1. Li2MgF4 (space group No. 91): r²SCAN shear modulus μ 35 GPa, Young's modulus 88 GPa
2. RbLaZn2Sb2O (space group No. 129): r2SCAN+rVV10 shear modulus μ 17 GPa, Young's modulus 44 GPa
3. Zr2N (space group No. 141): r²SCAN shear modulus μ 92 GPa, Young's modulus 234 GPa
4. Zn9B2N8 (space group P213): r²SCAN shear modulus μ 40 GPa, Young's modulus 107 GPa
5. CuP15 (space group No. 14): r²SCAN shear modulus μ 11 GPa, Young's modulus 28 GPa
6. Sc3ZrC3 (space group No. 214): PBEsol shear modulus μ 91 GPa, Young's modulus 220 GPa
7. Cs2NaGdHF5 (space group No. 107): r²SCAN shear modulus μ 19 GPa, Young's modulus 47 GPa
8. Ta4Ni4In3Ga (space group P-43m): PBEsol shear modulus μ 86 GPa, Young's modulus 220 GPa
9. Zn3TeO4F4 (space group No. 13): r2SCAN+rVV10 shear modulus μ 53 GPa, Young's modulus 140 GPa
10. CrNbMo2O10 (space group No. 11): r2SCAN+U shear modulus μ 48 GPa, Young's modulus 123 GPa
11. NbPo2 (space group No. 12): r2SCAN+rVV10 shear modulus μ 22 GPa, Young's modulus 56 GPa
12. Eu6Cl3F11 (space group Pm): r²SCAN shear modulus μ 25 GPa, Young's modulus 66 GPa
13. CaLaN3 (space group No. 109): r²SCAN shear modulus μ 59 GPa, Young's modulus 149 GPa
14. Sr3TaAs3O (space group No. 62): r2SCAN+rVV10 shear modulus μ 24 GPa, Young's modulus 61 GPa
15. Ba2LaReO6 (space group No. 4): r²SCAN shear modulus μ 35 GPa, Young's modulus 95 GPa
16. Cu4In3AlSe8 (space group P1): r2SCAN+rVV10 shear modulus μ 25 GPa, Young's modulus 66 GPa
17. Sc4NbC4I (space group R-3m): r²SCAN shear modulus μ 93 GPa, Young's modulus 228 GPa
18. Co3Ni2Te (space group No. 176): r²SCAN shear modulus μ 59 GPa, Young's modulus 152 GPa
19. Ca2Y2HfCO2N2 (space group No. 129): r²SCAN shear modulus μ 116 GPa, Young's modulus 278 GPa
20. TaNi2Pd (space group No. 11): r²SCAN shear modulus μ 88 GPa, Young's modulus 234 GPa
21. BaCrP (space group P4/nmm): r2SCAN+rVV10 shear modulus μ 13 GPa, Young's modulus 32 GPa
22. MgZrCl6 (space group No. 163): r2SCAN+rVV10 shear modulus μ 10 GPa, Young's modulus 24 GPa
23. CsFeO2 (space group P213): PBEsol shear modulus μ 18 GPa, Young's modulus 50 GPa
24. Y10Rh3Pd27 (space group No. 87): r²SCAN shear modulus μ 55 GPa, Young's modulus 146 GPa